r2SCAN + T-matrix and Boltzmann transport predicts that the Li(i) defect in rutile SnO2 (direction-averaged, q = +1, n_def = 1e20 cm⁻³, carrier-phonon scattering not included) (remark: this method missed its lab check on dopants that give free carriers; the defect's scattering is probably a little low) has a lattice thermal conductivity reduction at 300 K of 15 % and an extra thermal resistivity at T = 300 K of 3.8 m K/kW.

HSE06 (partly with r2SCAN force constants) + T-matrix and Boltzmann transport predicts that Sr on Ge's site in diamond-cubic Ge (Fd-3m) (charge -2, Sr relaxed off the site, like an interstitial beside a vacancy, no free-carrier scattering, 1e20 defects/cm³) (remark: the same calculation in r2SCAN missed its lab check on dopants that give free carriers; from a small supercell, whose images affect the defect strongly; rough, as an atom is too loosely held to be harmonic) has a lattice thermal conductivity reduction at 300 K of 70 % and an extra thermal resistivity at T = 300 K of 35 m K/kW.

PBEsol (partly with r2SCAN force constants) + T-matrix and Boltzmann transport predicts that the Gd(In) defect in zinc indium gallium oxide (ZnInGaO4) (R3m) (ordered structure, neutral defects, concentration 1 × 10²⁰ cm⁻³, directionally averaged) (remark: the same calculation in r2SCAN missed its lab check; the real, disordered material conducts heat much less well; probably a little high, from the phonon mesh) has a lattice thermal conductivity reduction at 300 K of 8.8 % and an extra thermal resistivity at T = 300 K of 4.2 m K/kW.

PBEsol (partly with r2SCAN force constants) + T-matrix and Boltzmann transport gives the Y(In) defect in c-In2O3 (In(C2) site, q = +2, without phonon-carrier scattering, n_def = 1e20 cm⁻³) (remark: the same calculation in r2SCAN missed its lab check on dopants that give free carriers; the defect's scattering is probably a little low) a lattice thermal conductivity reduction at 300 K of 16 % and an extra thermal resistivity at T = 300 K of 15 m K/kW.

r2SCAN + T-matrix and Boltzmann transport gives the F(i) defect in aluminum arsenide (AlAs) (charge -1, defect conc. 1E20 cm-3, w/o free-carrier scattering) (remark: this method missed its lab check on dopants that give free carriers; the defect's scattering is probably a little low) a lattice thermal conductivity reduction at 300 K of 55 % and an extra thermal resistivity at T = 300 K of 12 m K/kW.

PBEsol (partly with r2SCAN force constants) + T-matrix and Boltzmann transport gives interstitial H in zinc-blende GaSb (F-43m) (charge -1, no free-carrier scattering, 1e20 defects/cm³) (remark: the same calculation in r2SCAN missed its lab check on dopants that give free carriers; the defect's scattering is probably a little low; from a small supercell, whose images affect the defect strongly; the host's gap nearly or wholly closes in this functional) a lattice thermal conductivity reduction at 300 K of 50 % and an extra thermal resistivity at T = 300 K of 34 m K/kW.

PBEsol (partly with r2SCAN force constants) + T-matrix and Boltzmann transport gives the F(i) defect in alpha-Ga2O3 (R-3c) (direction-averaged, q = -1, n_def = 1e20 cm⁻³, carrier-phonon scattering not included) (remark: the same calculation in r2SCAN missed its lab check on dopants that give free carriers; the defect's scattering is probably a little low) a lattice thermal conductivity reduction at 300 K of 6.8 % and an extra thermal resistivity at T = 300 K of 4.8 m K/kW.

r2SCAN + T-matrix and Boltzmann transport predicts that the Cu(Si) defect in 4H-SiC (4H phase, 1×10²⁰ cm⁻³ defects on Si h sites, charge state -2, 1 unpaired spin each, without free-carrier scattering, orientationally averaged) (remark: this method missed its lab check on dopants that give free carriers; the defect's scattering is probably a little low; leaves out scattering by the defect's spin or reorientation; rough, as its electronic state depends on the k-points; sensitive to a small gap between the defect's levels) has a lattice thermal conductivity reduction at 300 K of 63 % and an extra thermal resistivity at T = 300 K of 4.0 m K/kW.

HSE06 (partly with r2SCAN force constants) + T-matrix and Boltzmann transport gives the Cu(Zn) defect in zinc oxide (ZnO) (q = +1, S = 2/2, n_def = 1×10²⁰ cm⁻³, without phonon–carrier scattering, orientational average) (remark: the same calculation in r2SCAN missed its lab check on dopants that give free carriers; the defect's scattering is probably a little low; leaves out scattering by the defect's spin or reorientation; the change in the bonds probably reaches beyond the atoms calculated; from a small supercell, whose images affect the defect strongly) a lattice thermal conductivity reduction at 300 K of 33 % and an extra thermal resistivity at T = 300 K of 9.1 m K/kW.

PBEsol (partly with r2SCAN force constants) + T-matrix and Boltzmann transport predicts that the Cu(i) defect in m-HfO2 (direction-averaged, q = +1, n_def = 1e20 cm⁻³, carrier-phonon scattering not included) (remark: the same calculation in r2SCAN missed its lab check on dopants that give free carriers; the defect's scattering is probably a little low; the host's anharmonic force constants fit less well than usual) has a lattice thermal conductivity reduction at 300 K of 13 % and an extra thermal resistivity at T = 300 K of 12 m K/kW.

PBEsol (partly with r2SCAN force constants) + T-matrix and Boltzmann transport predicts that the Gd(In) defect in indium arsenide (InAs) (with 1 × 10²⁰ cm⁻³ of charge-neutral defects) (remark: the same calculation in r2SCAN missed its lab check; the host's gap nearly or wholly closes in this functional) has a lattice thermal conductivity reduction at 300 K of 50 % and an extra thermal resistivity at T = 300 K of 47 m K/kW.

PBEsol (partly with r2SCAN force constants) + T-matrix and Boltzmann transport predicts that the Sb(Mg) defect in magnesium oxide (MgO) (charge -1, defect conc. 1E20 cm-3, w/o free-carrier scattering) (remark: the same calculation in r2SCAN missed its lab check on dopants that give free carriers; the defect's scattering is probably a little low; may not be converged in the phonon mesh) has a lattice thermal conductivity reduction at 300 K of 55 % and an extra thermal resistivity at T = 300 K of 23 m K/kW.

r2SCAN + T-matrix and Boltzmann transport predicts that the Ta(i) defect in Si (q = +2, S = 3/2, without phonon–carrier scattering, n_def = 1×10²⁰ cm⁻³) (remark: this method missed its lab check on dopants that give free carriers; leaves out scattering by the defect's spin or reorientation) has a lattice thermal conductivity reduction at 300 K of 71 % and an extra thermal resistivity at T = 300 K of 15 m K/kW.

PBEsol (partly with r2SCAN force constants) + T-matrix and Boltzmann transport predicts that the Fe(i) defect in cubic BAs (F-43m) (q = +1, S = 3/2, without phonon–carrier scattering, n_def = 1×10²⁰ cm⁻³) (remark: the same calculation in r2SCAN missed its lab check on dopants that give free carriers; leaves out scattering by the defect's spin or reorientation; rough, as its electronic state depends on the k-points; sensitive to a small gap between the defect's levels) has a lattice thermal conductivity reduction at 300 K of 89 % and an extra thermal resistivity at T = 300 K of 6.7 m K/kW.

PBEsol (partly with r2SCAN force constants) + T-matrix and Boltzmann transport gives Cr on Ga's site in zinc-blende GaP (F-43m) (charge -1, 4 unpaired electrons, no free-carrier scattering, 1e20 defects/cm³) (remark: the same calculation in r2SCAN missed its lab check on dopants that give free carriers; the defect's scattering is probably a little low; leaves out scattering by the defect's spin or reorientation; rough, as its electronic state depends on the k-points; sensitive to a small gap between the defect's levels) a lattice thermal conductivity reduction at 300 K of 78 % and an extra thermal resistivity at T = 300 K of 37 m K/kW.

HSE06 (partly with r2SCAN force constants) + T-matrix and Boltzmann transport gives interstitial Cr in zinc-blende GeSi (F-43m) (ordered model, charge +1, 5 unpaired electrons, no free-carrier scattering, 1e20 defects/cm³) (remark: the same calculation in r2SCAN missed its lab check on dopants that give free carriers; leaves out scattering by the defect's spin or reorientation; the real, disordered material conducts heat much less well) a lattice thermal conductivity reduction at 300 K of 50 % and an extra thermal resistivity at T = 300 K of 7.7 m K/kW.